[MS2] tetragonal CrMoNi8 (P4/m) (remark: doubtful: it includes the strain energy of another functional's geometry): CrNi4–MoNi4 mixing energy (I4/m endmembers as reference) = 5.760 meV per atom